First-principles data

AgCu2PS4 (I-42m, no. 121), (001) slab, terminated by a half layer of Cu, with 2 S beneath, from the bulk band edges by r2SCAN meta-GGA -> ionization potential 5.1 eV
C9H7NaO7 (P-1, no. 2), (101) slab, O-terminated, with H beneath, from the bulk band edges by HSE06 hybrid DFT -> ionization potential 7.3 eV
Ba2MnTaO6 (I4/mmm), (101) surface, ending in half a plane of Mn over BaO2, from the bulk band edges by r2SCAN+U -> ionization potential 3.8 eV
Na2Sn(OH)6 (sodium hexahydroxostannate) (R-3, no. 148), (01-12) slab, H-terminated, with O and Na beneath, from the bulk band edges by r2SCAN+rVV10 -> ionization potential 6.1 eV